According to DFT (PBEsol), the band of the symmetric Si-C stretch of CH3 bonded to Si (mixed with the symmetric Si-O stretch of O bonded to two Si; one mode per cell) at the reacting site before the step O-SiMe3* + ZnEt2 → O-ZnEt* + SiMe3Et (earlier: SiMe3(NMe2) binds at O-H and loses NMe2 as HNMe2) on α-cristobalite SiO2(101) with 4.9 single silanols per nm² (1.6 nm² cell) (remark: not checked against measurements; less sure, as it couples to atoms that were held) has an infrared intensity (per cell, field normal to the surface) of 4.9 km/mol.